* gaseous CoMe2, name: dimethylcobalt: ωB97M-V without VV10//ωB97X-D3(BJ) μ 1.18 D
* amorphous InGaZnO4 of low density (5.53 g/cm³), In atom (bonded to 6 O; 3.38 Å from the defect) at an O vacancy holding two H (charge 0; as two H on metals; the missing O was bonded to 1 In and 2 Ga; nearest metals Ga at 1.6 Å, In at 2.2 Å, Ga at 2.5 Å, Zn at 2.9 Å and Ga at 3.6 Å): HSE06 on r2SCAN geometries (remark: such values missed their lab check, which had only other elements; a learned potential made the glass) C_Q(¹¹⁵In) -155 MHz
* single O adatom on the Ta(110) surface: RPBE (remark: not checked against measurements) E_ads (vs. isolated atom, negative = bound) -7.621 eV
* interstitially incorporated Al in amorphous Ga₂O₃, net charge +3, mean of per-cell minimum-energy sites: r²SCAN (remark: this method missed its lab check; a learned potential made the glass) dNN of Al 1.77 Å
* a free-standing (10-10) film of 6 cation layers cut from wurtzite (P63mc) AlN, 2×1 cell, with 2 NH3 taken up on each face per 31 Å² cell: r2SCAN on r2SCAN+rVV10 geometries (remark: not checked against measurements) surface energy γ (mean of both faces, relative to the crystal and free NH3 at 0 K) 0.0 J m⁻², energy relative to bulk wurtzite (P63mc) and isolated NH₃ at 0 K 2.1 meV per cation, mean NH₃ uptake energy per molecule, relative to the adsorbate-free film (negative if downhill) -2.343 eV
* the gas-phase dissociation GaCpMe2⁺ → GaCpMe + CH3⁺: ωB97M-V//ωB97X-D3(BJ) (remark: not checked against measurements) energy of dissociation at 0 K 5.14 eV
* MoSi₂(101̄1) surface reaction SiBrI* → SiI* + Br* (hexagonal crystal structure, Si-terminated slab): rev-vdW-DF2 (remark: not checked against measurements; the surface itself rearranges) reaction energy relative to isolated adsorbed species, without coadsorbate interactions -0.51 eV
* reaction Se(CF₃)₂(g) + e⁻ → Se(CF₃)⁺(g) + CF₃(g) + 2e⁻: PBE0-D3(BJ)//ωB97X-D3(BJ) (remark: not checked against measurements) thermodynamic energy threshold E_thr at 0 K 12.47 eV
* gas-phase reaction MoCpH(CO)3 + NH3 → MoCp(NH2)(CO)3 + H2: transition-state theory on r2SCAN-D4//PBE0-D3(BJ) (remark: not checked against measurements; the barrier from the reactants' complex may be much higher) log10 of the pseudo-first-order rate constant in s⁻¹ at 100 Pa of co-reactant and 200 °C -26.7, log10 of the pseudo-first-order rate constant in s⁻¹ at 100 Pa of co-reactant and 300 °C -21.6, log10 of the pseudo-first-order rate constant in s⁻¹ at 100 Pa of co-reactant and 400 °C -18.0
* addition WOCl₄(g) + H₂O(g) → W(OH)₂Cl₄(g): ωB97M-V//ωB97X-D3(BJ) κ_Eckart (highest TS, 100 °C) 5.5, κ_Eckart (highest TS, 200 °C) 2.6, κ_Eckart (highest TS, 300 °C) 1.9, κ_Eckart (highest TS, 400 °C) 1.6
* cubic yttria, yttrium vacancy defect, charge -2, spin 1/2, on the Y site with 6 O at a mean 2.28 Å, about C1 symmetry, nucleus: O with 4 Y at 2.26 to 2.33 Å, 2.79 Å from the atom with the most spin: DD-PBE0 on HSE06 geometries (remark: this charge is never the stable one) ¹⁷O Fermi contact term -6.20 MHz, oxygen-17 anisotropic hyperfine constant b, defined by A∥ = a + 2b -6.79 MHz, ¹⁷O quadrupolar coupling constant CQ -1.23 MHz, spin density integrated over the atom's Voronoi cell 0.037 electrons
* Al vacancy on Al/Y-terminated D019 Al3Y(10-10), bulk-truncated surface, most stable termination: RPBE + transition-state theory with r2SCAN vibrations (remark: the same calculation in r2SCAN missed its lab check on pure metals' adatoms; a lower path may exist; an unusually large prefactor, for which the harmonic approximation is untested) log10 of the in-plane defect diffusivity perpendicular to [001] in cm²/s at 300 °C -20.6, base-10 logarithm of the surface mass-transport coefficient δD in cm³ s⁻¹ across [001] at 100 °C, stoichiometric material -53.7, base-10 logarithm of the surface mass-transport coefficient δD in cm³ s⁻¹ across [001] at 300 °C, stoichiometric material -37.2, base-10 logarithm of the surface mass-transport coefficient δD in cm³ s⁻¹ across [001] at 400 °C, stoichiometric material -32.6